Simulation summary

Task: estimate the r²SCAN+rVV10 result for a neutral missing Cu atom (VCu) in monoclinic Hf<sub>5</sub>Pt<sub>2</sub>Cu<sub>3</sub>In<sub>3</sub>Pb<sub>2</sub> in Cm (Cu-rich limit).
Answer: formation energy 2.00 eV

Q: What does r²SCAN give for a neutral missing Ni atom (VNi) in orthorhombic TiNiPd<sub>2</sub> in Cmcm (Ni-rich limit)?
A: The formation energy is 1.44 eV.

Task: estimate the r²SCAN result for a neutral missing B atom (VB) in monoclinic europium(II) metaborate in P2<sub>1</sub>/c (B-rich limit).
Answer: formation energy 0.07 eV

Task: estimate the r²SCAN result for a neutral missing In atom (VIn) in rhombohedral In<sub>2</sub>Ti<sub>4</sub>N<sub>3</sub> in R-3m (In-rich limit).
Answer: formation energy 1.09 eV

Q: What does r²SCAN give for a neutral O vacancy in CsZn4(BO3)3 in P2/c (O-rich)?
A: The formation energy is 4.99 eV.

Task: estimate the r²SCAN+U result for a neutral O vacancy in CoAl2O4 in Fd-3m (O-rich).
Answer: formation energy 6.69 eV

Q: What does r²SCAN give for a neutral missing Al atom (VAl) in orthorhombic Zr<sub>4</sub>AlC<sub>2</sub> in Cmcm (Al-rich limit)?
A: The formation energy is 2.17 eV.

Task: estimate the r²SCAN result for a neutral missing O atom (VO) in rhombohedral Y<sub>3</sub>AlThGe<sub>3</sub>O<sub>14</sub> in R-3m (O-rich limit).
Answer: formation energy 5.18 eV

Task: estimate the r²SCAN result for a neutral missing Se atom (VSe) in orthorhombic Sr<sub>3</sub>SnSeS<sub>3</sub> in Pmn2<sub>1</sub> (Se-rich limit).
Answer: formation energy 2.17 eV

Task: estimate the r²SCAN result for a neutral missing O atom (VO) in cubic perovskite barium zirconate (O-rich limit).
Answer: formation energy 7.01 eV

Task: estimate the HSE result for a neutral missing O atom (VO) in monoclinic TlTaO<sub>4</sub> in P2/c (O-rich limit).
Answer: formation energy 2.57 eV

Task: estimate the r²SCAN result for a neutral missing N atom (VN) in rhombohedral Mo<sub>6</sub>NiZn<sub>3</sub>N<sub>2</sub> in R32 (N-rich limit).
Answer: formation energy 1.84 eV

Q: What does r²SCAN+rVV10 give for a neutral missing Sb atom (VSb) in triclinic SbCNS<sub>3</sub>F<sub>6</sub> in P-1 (Sb-rich limit)?
A: The formation energy is 7.08 eV.

Q: What does r²SCAN give for a neutral missing N atom (VN) in orthorhombic calcium azide in Fddd (N-rich limit)?
A: The formation energy is 0.64 eV.

Task: estimate the r²SCAN result for a neutral Mg vacancy in Li3Mg2Be2Al3S10 in P21 (Mg-rich).
Answer: formation energy 6.24 eV

Task: estimate the r²SCAN+rVV10 result for a neutral Bi vacancy in Th5Au2Bi in I4/mcm (Bi-rich).
Answer: formation energy 3.18 eV